Computed values

TaWP2Cl2 (P-6m2) / PET-OMat-S (machine-learned potential) (remark: doubtful: it includes the strain energy of another functional's geometry) / heat of formation: -0.03 eV per atom
GeCS$_4$ (I$\bar{4}$) / PBE0@PBE / calculated VBM–CBM gap: 3.39 eV
Ti2Ga (P63/mmc), -1% uniaxial strain along [11-20] / LDA / density of states within about 0.2 eV of the Fermi energy: 1.199 states/eV per atom
BaLaFe$_2$O$_6$ (Fm$\bar{3}$m), AFM, alternating (111) planes / LAK / density of states within about 0.2 eV of the Fermi energy: 0.322 states/eV per atom / largest atomic spin magnetic moment: 3.686 Bohr magnetons
PdCuIn (P3m1) / LDA / density of states within about 0.2 eV of the Fermi energy: 0.354 states/eV per atom
AgAl (R$\bar{3}$m) / AM05 (remark: doubtful) / avg. Fermi velocity v$_F$: 9.413 10⁵ m/s
ordered Hf$_{0.25}$Zr$_{0.75}$O$_2$ (C2/c) / PBE / calculated lowest direct band-gap energy E$_{dir}$: 4.016 eV
ordered Cd$_{0.5}$Hg$_{0.5}$Se (R3m) / Stillinger-Weber (force field) / V/N: 27.9 Å³ per atom
HgMg$_2$SeTe$_2$ (P3m1) / SevenNet-l3i5 (machine-learned potential) / Hill-averaged shear modulus G$_H$: 13.47 GPa / modulus of elasticity (Hill average): 35.86 GPa / C$_{11}$: 56.39 GPa / C$_{12}$: 27.26 GPa / C$_{13}$: 22.07 GPa / C$_{33}$: 63.28 GPa
MoCoAl10 (R-3), +2.4% biaxial strain in the (0001) plane / WC / calculated VBM–CBM gap: 0.00 eV
Ga2NP (P4/mmm) / PBEsol / calculated VBM–CBM gap: 0.00 eV
NaGaSeTe (P4mm) / r²SCAN (remark: doubtful: it includes the strain energy of another functional's geometry) / heat of formation: -0.38 eV per atom